Within r2SCAN with HSE06's edges, HfRu2PdIn2 (P4/mmm) (partner: GaN(10-10)) is found to have an electron Schottky barrier at the interface with GaN(10−10) from r2SCAN using HSE06 band edges of 1.42 eV and a p-type Schottky barrier height on GaN(10−10) (r2SCAN with HSE06 band edges) of 1.78 eV.

Within r2SCAN with HSE06's edges, Ni3Be2Zn2 (I4/mmm) (partner: GaN(10-10)) is found to have an electron Schottky barrier at the interface with GaN(10−10) from r2SCAN using HSE06 band edges of 1.50 eV and a p-type Schottky barrier height on GaN(10−10) (r2SCAN with HSE06 band edges) of 1.70 eV.

Within r2SCAN with HSE06's edges, Sc6Mg2O (Fm-3m) (partner: GaN(10-10)) is found to have an electron Schottky barrier at the interface with GaN(10−10) from r2SCAN using HSE06 band edges of 1.28 eV and a p-type Schottky barrier height on GaN(10−10) (r2SCAN with HSE06 band edges) of 1.92 eV.